Computed values

transition-state theory on r2SCAN+rVV10 run on non-crystalline HfO₂ with 6.7 surface OH groups per square nanometer, reaction C2H3O2* + H2O → AcOH + OH* at a full inhibitor layer of acetic acid (bound by AcOH + OH* → C2H3O2* + H2O; 6.7 per nm²), surface cell area 1.19 nm², p = 10 Pa (remark: this method missed its lab check on layers' densities and losses; one patch of a glass that a learned potential made; with estimated vibrations) finished: Arrhenius activation energy of desorption of the gaseous product (250 °C) = 0.70 eV, log10 of the prefactor of desorption of the gaseous product in s⁻¹ (250 °C) = 17.1, log10 of the rate constant of desorption of the gaseous product in s⁻¹ (250 °C) = 10.4
transition-state theory on HSE06-D3(BJ)//r2SCAN+rVV10 run on OH-terminated α-cristobalite SiO₂(101) (single silanols, 4.9 OH/nm²), reaction O-H* + Hf(MeCp)2Me(OMe) → O-Hf(MeCp)2Me* + MeOH (Hf(MeCp)2Me(OMe) = methoxo(methyl)bis(methylcyclopentadienyl)hafnium), surface cell area 1.63 nm², p = 10 Pa (remark: r2SCAN+rVV10 missed its lab check on sticking probabilities) finished: Arrhenius activation energy of the reaction from the adsorbed state (250 °C) = 0.34 eV, log10 of the rate constant of the reaction from the adsorbed state in s⁻¹ (250 °C) = 7.6, log10 of the reverse rate constant in s⁻¹ (250 °C) = 3.4, log10 of the reaction probability per collision (250 °C) = -1.2
optB88-vdW//r2SCAN+rVV10 run on bare Cu(111), bis(ethylcyclopentadienyl)ruthenium adsorbed on a full inhibitor layer of (dimethylamino)dimethyl(octyl)silane (bound by SiMe2(nOct)(NMe2) → SiC12H28N* + ½ H2; 1.3 per nm²), 1.48 nm² cell (remark: not checked against measurements) finished: molecular adsorption energy (negative if bound) = -0.97 eV
optB88-vdW//r2SCAN+rVV10 run on TiN(111), with a full layer of F in the places of the next N, reaction F* + MoO2Cl2 → MoO2FCl2* (bound by one of its O in the place of that F), 0.93 nm² cell (remark: not checked against measurements; other bonds change too) finished: reaction energy (from the separated reactants to the adsorbed products) = -1.19 eV
transition-state theory on r2SCAN+rVV10 run on bare Ru(0001), reaction [C6H5O]* + Hf(NMe2)4 → NMe2* + [C6H5O]Hf(NMe2)3* (Hf(NMe2)4 = tetrakis(dimethylamido)hafnium) at a full inhibitor layer of phenol (bound by phenol → C6H5O* + ½ H2; 2.5 per nm²), less one molecule per cell,, 1.57 nm² cell, gas at 10 Pa (remark: not checked against measurements; an unconfirmed saddle; with estimated vibrations) finished: log10 of the net rate per site in s⁻¹, ignoring competing reactions (150 °C) = -1.9, log10 of the net rate per site in s⁻¹, ignoring competing reactions (250 °C) = -2.8, log10 of the net rate per site in s⁻¹, ignoring competing reactions (350 °C) = -3.4
transition-state theory on optB88-vdW//r2SCAN+rVV10 run on bare W(110), HfCl4 adsorbed on a full inhibitor layer of 1,2-ethanedithiol (bound by ethanedithiol → C2H5S2* + ½ H2; 3.4 per nm²), less one molecule per cell,, 1.48 nm² cell (remark: not checked against measurements; with estimated vibrations) finished: Arrhenius activation energy of molecular desorption (250 °C) = 2.24 eV, log10 of the rate constant of molecular desorption in s⁻¹ (150 °C) = -8.4, log10 of the rate constant of molecular desorption in s⁻¹ (250 °C) = -3.3, log10 of the rate constant of molecular desorption in s⁻¹ (350 °C) = 0.2
r2SCAN+rVV10 run on non-crystalline Al₂O₃ with 7.2 surface OH groups per square nanometer, reaction O-H* + MoCl5 → O-MoCl4* + HCl at a full inhibitor layer of pinacolborane (bound by HBpin + H* → BC6H12O2* + H2; 2.7 per nm²), surface cell area 1.11 nm² (remark: an unconfirmed saddle; one patch of a glass that a learned potential made; the slab has a lower form) finished: Bader charge of the reacting Mo atom at the transition state = 2.19 e